Calculated properties

| crystal | system | method | remark | Hf 4f binding energy shift with respect to the pristine bulk [eV] |
|---|---|---|---|---|
| zircon-type HfSiO4 | pair made of fluorine incorporated on the oxygen sublattice and boron incorporated on the silicon sublattice, charge 0, atom: Hf with 7 O at 2.09 to 2.30 Å and 1 F at 2.21 Å, 2.2 Å from the defect | PBEsol ΔSCF on r2SCAN geometries | such values missed their lab check, which had only other elements; the frozen core may make Hf's shifts 10 to 20% too large | 0.20 |